C$_{2}$SiZr (P3m1, no. 156) was studied in r²SCAN, where its calculated smallest direct gap equals 1.123 eV.